Calculated properties

compound, space group, system, method, atoms-in-molecules (AIM) charge of one oxygen atom 1.7 Å from the defect's center [e], atoms-in-molecules (AIM) charge of one oxygen atom 1.8 Å from the defect's center [e], atoms-in-molecules (AIM) charge of one hafnium atom 2.6 Å from the defect's center [e], atoms-in-molecules (AIM) charge of one oxygen atom 3.1 Å from the defect's center [e], O Bader charge averaged over 2 atoms located 3.2 Å from the center of the defect [e], atoms-in-molecules (AIM) charge of one hafnium atom 3.3 Å from the defect's center [e]
monoclinic HfO2, P21/c, "Ba on Hf's site next to S on O's site, charge +2, on the O site with 3 Hf at 2.04 to 2.14 Å", DFT-r2SCAN, -1.27, -1.26, 2.57, -1.32, -1.35, 2.58